Simulation summary

Cl-covered Si(001)-2×1, reaction SiH4(g) + Cl* → SiH3* + HCl(g) (exchange with a surface group; the two bonds swap partners) at a surface Si atom, 2.36 nm² cell | rev-vdW-DF2//r²SCAN+rVV10 (remark: not checked against measurements; includes a rearrangement after desorption; other bonds change too) | desorption energy of the gas-phase product -0.14 eV
reaction RuO(dmpd)* → Ru(dmpd)* + O* on Ru(10-11), dmpd: 2,4-dimethylpentadienyl | r²SCAN+rVV10//rev-vdW-DF2 (remark: the same calculation in rev-vdW-DF2 missed its lab check) | activation energy (Ea) relative to the adsorbed reactant state 0.20 eV